Mg2SiGeAs4 (I-4) by HSE06 → wavenumber of the lowest-lying optical phonon at the Brillouin zone centre (negative if imaginary) 80.16 1/cm